Computed values

PBEsol on HSE06 geometries run on polar-oriented GaN with SiO₂ overlayers, Ga dangling bond (backed by three N) with added OH (charge 0; 0.4 Å into the amorphous SiO2 from the interface at the Ga face (0001) of GaN; nearest its centre are O at 0.6 Å, H at 1.1 Å and Ga at 1.5 Å) in a stack (remark: atoms' shifts narrowly missed their lab check; one small model of the interface) finished: defect-induced initial-state O 1s binding-energy shift for one atom 3.0 Å from the defect center (lower-valued of 2 site types at that distance) = 0.01 eV, defect-induced O 1s core-level binding energy shift (initial-state approximation, single atom at 3.0 Å from the defect centre, higher-valued of 2 groups there) = 0.35 eV, Ga 2p ΔBE due to the defect (initial state, single atom, r = 3.1 Å from the defect centre) = -0.56 eV, defect-induced initial-state N 1s binding-energy shift for one atom 3.2 Å from the defect center (lower-valued of 2 site types at that distance) = -0.26 eV, defect-induced N 1s core-level binding energy shift (initial-state approximation, single atom at 3.2 Å from the defect centre, higher-valued of 2 groups there) = 0.52 eV, Si 2p ΔBE due to the defect (initial state, single atom, r = 3.4 Å from the defect centre) = 0.11 eV